r2SCAN+rVV10 run on amorphous HfO2 with a surface OH density of 6.7 nm⁻², band of the bend of OH bonded to two Hf (mixed with the symmetric Hf-O stretch of OH bonded to two Hf; the 5th highest in wavenumber of 5 such; 2 modes per cell) at the reacting site before the step O-H* + MoO2Cl2 → O-MoO2Cl* + HCl, 1.2 nm² cell (remark: not checked against measurements; one small patch, and a learned potential made the glass; less sure, as it couples to atoms that were held) finished: absolute IR intensity A per cell (E-field perpendicular to the surface) = 25 km/mol
RPBE//r2SCAN+rVV10 run on bare β-Si3N4(10-10), etch step SF6(g) → F (on 1 Si) + SF5 (near the surface, with no covalent bond to it), with the surface's N-Si and N-Si parted (SF6 breaking its S-F bond), 1.32 nm² cell (remark: not checked against measurements) finished: energy of adsorption before reaction (negative = favourable) = 0.15 eV, energy of the product state with respect to the non-interacting reactants = -2.47 eV
r²SCAN run on Ru solutes at the symmetric Σ11 (332)[1-10] tilt boundary in fcc Cu, substituting for Cu, 0.83 solute atoms per nm² finished: minimum Ru-Cu distance = 2.53 angstrom, Bader charge on the ruthenium solute = -0.20 e, expansion normal to the boundary relative to the clean boundary = 0.00 angstrom
r²SCAN run on amorphous mixed oxide of indium, gallium and zinc in the atomic proportions 1:3:2, O atom (bonded to 1 In and 2 Ga; 2.64 Å from the defect) at an O vacancy holding one H (charge -1; as H on metal; the missing O was bonded to 2 In, 1 Ga and 1 Zn; nearest metals Ga at 2.1 Å, In at 2.2 Å, Zn at 2.2 Å, In at 2.4 Å and Zn at 3.2 Å) (remark: such values missed their lab check; a learned potential made the glass; it may ionize in a larger cell; metals trap two of the electrons, and in HSE06 such forms are almost never as stable as charge +1) finished: ¹⁷O quadrupole coupling constant (C_Q) = 5.98 MHz, electric-field-gradient (EFG) asymmetry η = 0.20
rev-vdW-DF2//r2SCAN+rVV10 run on diamond(111), with one H on each top C atom, after replacing 13.7 H per nm² by F, reaction H(surface) + 1/2 F2(g) → F(surface) + 1/2 H2(g), 0.88 nm² cell (remark: r2SCAN+rVV10 missed its lab check on metals) finished: mean reaction energy between zero coverage and this coverage = -1.74 eV
DD-PBE0 on HSE06 geometries run on beta-Ga2O3, complex of Ti on the Ga site and Li on the Ga site (TiGa–LiGa), charge +2, spin 3/2, on the Ga site with 4 O at a mean 1.84 Å and the Ga site with 6 O at a mean 2.00 Å, about Cs symmetry, nucleus: O with 3 Ga at 1.86 to 1.99 Å, 4.9 Å from the atom with the most spin, mean of 2 alike (remark: the ground state is unsure) finished: a_iso(¹⁷O) = -12.9 MHz, A_dip(¹⁷O) (A∥ = A_iso + 2A_dip) = -8.16 MHz, ¹⁷O CQ = 3.25 MHz, spin density integrated over the atom's Voronoi cell = 0.138 electrons
r2SCAN with a full core hole run on amorphous Ga-Zn-O with Ga:Zn = 2:1, O atom (neighbours Ga at 1.83 Å (which has 4 O), Ga at 1.89 Å (5 O), Zn at 1.94 Å (4 O)), defect-free, quenched sample 6, 1 eV broadening, energy scale calibrated to ZnO's measured peak (remark: not checked against measurements; a learned potential made the glass) finished: O K-edge absorption cross section at the 1st of 2 peaks = 1.21 Mb, σ_peak (O K-edge, 2nd of 2 peaks) = 0.41 Mb
HSE run on wurtzite ZnO (P63mc), Cu on Zn's site next to Li on Zn's site, charge 0, spin 1, about Cs symmetry, nucleus: Zn with 4 O at 1.96 to 2.01 Å, 3.3 Å from the atom with the most spin, mean of 2 alike (remark: the isotropic part lacks core polarization) finished: ⁶⁷Zn HFC tensor eigenvalue of least magnitude = -2.54 MHz, ⁶⁷Zn principal hyperfine coupling constant (intermediate in magnitude) = -2.78 MHz, ⁶⁷Zn principal hyperfine coupling constant (largest in magnitude) = -3.41 MHz
r2SCAN molecular dynamics run on clean Mo(100) + 7.6 N/nm², recoil ejection of N from the surface, kick along the outward normal to the N atom, which has 4 N-Mo bonds to the surface and lies 0.03 Å below the highest atom, 0.79 nm² cell at 0 K (remark: this method missed its lab check on differences between elements' cohesive energies) finished: threshold recoil energy = 7.37 eV, ratio of the recoil energy threshold to the removal energy with atoms held fixed = 1.04
LAK on r2SCAN geometries run on low-density a-InGaZnO4 (ρ = 5.53 g/cm³), O atom (bonded to 3 Ga; 3.27 Å from the defect) at interstitial H (charge +1; as a hydroxyl; nearest metals Ga at 2.3 Å, Zn at 2.4 Å, Zn at 2.5 Å, Zn at 2.5 Å and Ga at 2.9 Å) (remark: such values missed their lab check; a learned potential made the glass; the sign means little, as η is near 1) finished: ¹⁷O quadrupole coupling constant (C_Q) = 4.39 MHz
HSE06 ΔSCF on r2SCAN+rVV10 geometries run on (001)-oriented anatase TiO2 after surface hydroxylation (4.7 × 10¹⁴ terminal OH groups/cm²), surface O atom (bonded to Ti, and to Ti of the adsorbate; 0.1 Å above the adsorbate-free surface's top heavy atom; one of 2 alike) beside the adsorbed product of the step (O)2Ti(NMe2)2* + H2O → (O)2Ti(NMe2)(OH)* + HNMe2 (earlier: Ti(NMe2)4 binds at O-H and loses NMe2 as HNMe2, then the grafted group loses NMe2 as HNMe2 to another O-H), coverage 0.78 per nm² (remark: its lab check passed, but had no case like this; the real surface's full reconstruction is left out; one NMe2 had taken a further hydrogen beforehand, which the equation doesn't show; the product may have lower forms) finished: O 1s core ionization energy (relative to the vacuum level of the surface with no adsorbate, calibrated using one experimental peak) = 536.31 eV, ΔBE(O 1s) vs. the substrate peak = 0.56 eV
LAK on r2SCAN geometries run on amorphous In-Ga-O with In:Ga = 1:2, O atom (bonded to 1 In and 2 Ga; 3.28 Å from the defect) at an O vacancy holding two H (charge 0; as two H on metals; the missing O was bonded to 3 Ga; nearest metals Ga at 1.9 Å, Ga at 2.3 Å, Ga at 2.7 Å, Ga at 3.0 Å and Ga at 3.3 Å) (remark: such values missed their lab check; a learned potential made the glass; includes a lasting rearrangement of the glass) finished: ¹⁷O quadrupole coupling constant (C_Q) = 6.05 MHz
HSE06 ΔSCF on r2SCAN+rVV10 geometries run on bare monoclinic ZrO2(-111), surface Zr atom (bonded to 6 O, and to N of the adsorbate; 0.8 Å below the adsorbate-free surface's top heavy atom; one of 2 alike) beside intact adsorbed Zr(NEtMe)4, coverage 0.75 per nm² (remark: its lab check passed, but had no case like this; its calibration, in a metal, may not carry over; less sure for a transition metal in a compound) finished: Zr 3d5/2 core ionization energy (relative to the vacuum level of the surface with no adsorbate, calibrated using one experimental peak) = 186.46 eV
r2SCAN on r2SCAN+rVV10 geometries run on (111)-oriented bixbyite In2O3 with a bare surface, N atom (bonded to 2 H and C, and to In of the surface; donating an H bond to O) of intact adsorbed aniline, coverage 0.56 per nm² finished: ground-state QTAIM charge of N = -1.32 e, Bader charge on core-ionised N, counting the hole's positive charge = -1.30 e, increase in the adsorbate's Bader electron population with the core hole (an overestimate of the charge transfer) = 0.21
r²SCAN run on Cu substituting for Si at the (211) twin boundary in C11b WSi2, substituting for Si 2.5 Å from the boundary plane, one solute atom per 0.85 nm² (remark: not checked against measurements) finished: ΔE_seg from a substitutional site in bulk WSi2 (negative = attractive) = 0.19 eV
LDA on r2SCAN+rVV10 geometries run on (111)-oriented polar orthorhombic Hf0.5Zr0.5O2 (space group Pca2_1) between short-circuited (0001)-oriented ruthenium electrodes, 6 cation planes thick, ordered alloy, hcp Ru strained to fit the film, abrupt single-domain model, polarization counted from cubic fluorite, with Ge in place of all the outermost cations at its top interface, at the bottom electrode (remark: the same calculation in r2SCAN+rVV10 missed its lab check; includes any change in the interface's bonding) finished: change in electron barrier height on polarisation reversal (pointing away from the electrode minus towards it) = -0.19 eV
rev-vdW-DF2 run on CH3O adsorbed on Ir(211) precovered with 1.6 acac per nm², 1.82 nm² cell, acac: acetylacetonate (remark: the layer has a lower arrangement that the search missed; the search may have missed a lower arrangement of the layer) finished: net Bader charge of the adsorbate = -0.41 e, Δφ on adsorption = -0.10 eV, wavenumber of the stiffest harmonic adsorbate mode = 3000 cm⁻¹
RPBE//rev-vdW-DF2 run on elementary step CNH* → NH* + C* on RuAl(110) with mixed Al/Ru termination (remark: not checked against measurements) finished: ΔE of reaction with adsorbates at infinite separation = -0.36 eV
PBEsol ΔSCF on r2SCAN+rVV10 geometries run on bare InP(110), surface In atom (bonded to 3 P, and to N of the adsorbate; 0.1 Å below the adsorbate-free surface's top heavy atom) beside the adsorbed product of the step Ti(NMe2)4 → Ti(NMe2)3* + NMe2*, coverage 0.68 per nm² (remark: its lab check passed, but had no case like this; the product may have lower forms) finished: ΔBE(In 3d5/2) vs. the substrate peak = -0.27 eV
r²SCAN run on Ta4N3 (I4/mmm), interstitial H atom (H_i), most stable site, H next to 6 Ta (remark: rough, from a coarse k-mesh) finished: Ω_rel = 0.5 Å³
HSE06 on r2SCAN geometries run on amorphous In-Ga-O with In:Ga = 1:1, metal with the most spin at an O vacancy holding one H (charge 0; with one electron trapped on metals) (remark: not checked against measurements; a learned potential made the glass; this method's Ga and In couplings were 30 to 70% too small in two measured radicals; the isotropic part lacks core polarization; such forms are almost never the stable ones; some sites may ionize in a larger cell; some sites have a separate and much higher structure than the next lower charge's) finished: isotropic hyperfine coupling constant of ¹¹⁵In, mean over 7 sites where the atom is In = 5852 MHz, lowest ¹¹⁵In Fermi contact hyperfine coupling over 7 sites where the metal in question is In = 2937 MHz, highest ¹¹⁵In Fermi contact hyperfine coupling over 7 sites where the metal in question is In = 8359 MHz, scatter (1σ) of the isotropic ¹¹⁵In hyperfine coupling over 7 sites where that is In = 2128 MHz, ⟨A_iso⟩ for ¹¹⁵In over the 3 sites bonded to 3 O = 5199 MHz, ⟨A_iso⟩ for ¹¹⁵In over the 4 sites bonded to 4 O = 6342 MHz
r²SCAN run on 4H-SiC (P63mc), complex of a vacancy on the C sublattice and F on the C site (VC–FC), on the quasi-cubic site of C and the quasi-cubic site of C, net spin 1 μB at charge +2 and 0 μB at charge +1, in a metastable form at charge +1 (remark: such values missed their lab check) finished: spectral width of the emission at T = 0 K (e⁻ capture, initial q = +2) = 0.40 eV, emission FWHM at 0 K for hole capture in charge state +1 = 0.37 eV
r2SCAN molecular dynamics run on rearranged form of amorphous SiO2 with F, one impact of a neutral 25 eV Xe atom, incident along the normal, on a line that passes 0.56 Å from F 1.4 Å below the top and 0.92 Å from Si 2.3 Å below the top, slab at 0 K (remark: not checked against measurements; the total energy wasn't well conserved; the slab is thin for this impact; one trajectory, not a mean; a learned potential made the glass) finished: outgoing kinetic energy of the scattered xenon projectile = 1.84 eV, percentage of initial kinetic energy retained by the reflected xenon = 7.3 %
HSE run on O vacancy near the o-HfO2(100)/a-SiO2 interface, 5.7 Å into the amorphous SiO2 from interface 1, at a site bonded to 2 Si (remark: one site in one model; includes a wider rearrangement of the stack; this method missed its lab check) finished: effective correlation energy U_eff at charge state +1 = -1.24 eV